First-principles data

RuFe2LiO6 (R3, no. 146) / r2SCAN+rVV10 / density: 5.36 g/cm3 / ΔE vs. competing phases: 16 meV/atom / atomisation energy per atom: 5.13 eV/atom
AuKS (Cmcm, no. 63) / r2SCAN+rVV10 / calculated smallest valence-to-conduction band separation at the same k-point: 2.62 eV